1. [In(C3H7NO2)(OH)(H2O)4]2+ in water, octahedral, singlet, ligand bound by 1 carboxyl O, protonated at amine N; ligand, in any protonation state: L-alaninate: ωB97M-V/SMD//B3LYP-D4 with no outer waters Wiberg bond order from In to the ligand's carboxyl O 0.38, Wiberg bond order from In to hydroxide 0.61, lowest Wiberg bond order from In to water 0.27, highest Wiberg bond order from In to water 0.30